{"compound": "bare Ge(100), with buckled dimers (p(2×2))", "system": "reaction SiHCl3 → SiHCl2* + Cl*, 1.28 nm² cell, gas at 10 Pa", "method": "transition-state theory on r²SCAN+rVV10", "remark": "this method missed its lab check on sticking probabilities; a lower path may exist; the product can fall back, so it assumes a further step that takes 1 s", "log10 of the net rate per site in s⁻¹ at 150 °C, ignoring competing reactions": -0.3, "log10 of the net rate per site in s⁻¹ at 250 °C, ignoring competing reactions": -0.2, "log10 of the net rate per site in s⁻¹ at 350 °C, ignoring competing reactions": -0.2, "log10 of the net rate per site in s⁻¹ at 450 °C, ignoring competing reactions": -1.1}
{"compound": "low-density amorphous InGaZnO4 (5.24 g/cm³)", "system": "O atom (bonded to 1 Ga and 2 Zn; to 1 In, 1 Ga and 2 Zn without the defect; 3.16 Å from the defect) at an O vacancy (charge 0; the missing O was bonded to 1 In and 3 Zn; nearest metals Zn at 1.8 Å, In at 1.9 Å, Zn at 2.3 Å and Zn at 2.7 Å)", "method": "LAK on r²SCAN geometries", "remark": "such values missed their lab check; a learned potential made the glass", "¹⁷O quadrupole coupling constant (C_Q) [MHz]": 3.58}
{"compound": "Sn atom inserted into amorphous W2C", "system": "relaxation started from the biggest holes in the network, averaged over sites", "method": "DFT-r2SCAN", "remark": "this method missed its lab check; a learned potential made the glass; single hops understate the barrier to diffusion", "activation energy of the lowest-barrier elementary jump [eV]": 3.04, "solution energy at the easiest hop's saddle against bulk Sn [eV]": 5.41}
{"compound": "ZrO2:Ti (Pca2₁, Ti on 6.25% of cation sites)", "system": "in-plane cell vectors of the polar phase's (111) plane scaled by +1% biaxial strain, own orientation of lowest energy, one special quasi-random Zr30Ti2O64 cell", "method": "r²SCAN+rVV10", "remark": "not checked against measurements", "min(apc, bpc, cpc) [Å]": 5.056, "pseudocubic lattice parameter bpc, with apc ≤ bpc ≤ cpc [Å]": 5.080, "longest edge of the pseudocubic cell [Å]": 5.298}
{"compound": "bare RuAl(110)", "system": "surface Al atom (bonded to 6 Ru and 3 Al, and to Ta of the adsorbate; 0.1 Å below the adsorbate-free surface's top heavy atom) beside reacted Ta(NMe2)5 (split into C8H24N4Ta (on Al and Ru), C2H5N (on Al and Ru) and H (on Ru)), coverage 1.00 per nm²", "method": "r²SCAN ΔSCF on r²SCAN+rVV10 geometries", "remark": "its lab check passed, but had no case like this; its calibration, in a metal, may not carry over; other products may be lower", "Fermi-referenced Al 2p3/2 XPS binding energy calibrated to a single measured peak [eV]": 71.71}
{"compound": "amorphous In-Ga-Zn-O (In:Ga:Zn = 1:4:1)", "system": "O atom (bonded to 2 Ga and 1 Zn; 3.37 Å from the defect) at interstitial H (charge -1; as a hydroxyl; nearest metals Ga at 2.4 Å, Zn at 2.6 Å, In at 2.8 Å, In at 2.9 Å and Ga at 3.2 Å)", "method": "DFT-r2SCAN", "remark": "such values missed their lab check; a learned potential made the glass; metals trap two of the electrons, and in HSE06 such forms are almost never as stable as charge +1", "¹⁷O quadrupole coupling constant (C_Q) [MHz]": 4.32, "asymmetry parameter of the nuclear quadrupole interaction": 0.72}
{"compound": "HfBr4 on a (2×2)-O overlayer at hcp hollows on Ru(0001), θ_O = 1/4 ML", "system": "not dissociated, surface concentration 0.99E14 cm-2", "method": "vdW-DF2", "remark": "not checked against measurements; partly dissociated, with a bond stretched by over 18%; a bond of the surface opens", "Ead (negative values indicate attraction to the surface) [eV]": -1.66}
{"compound": "GaN", "system": "silicon atom occupying a nitrogen lattice site, spin-polarized, total moment 2 μB at charge state +1 and 1 μB at charge state 0", "method": "DFT-r2SCAN", "remark": "one charge is never the lowest (negative U); the same atoms are lower as another defect", "generalised configuration coordinate offset ΔQ between the +1 and 0 charge states [amu^½ Å]": 1.61, "maximum displacement of any atom between the q = +1 and q = 0 geometries [Å]": 0.10}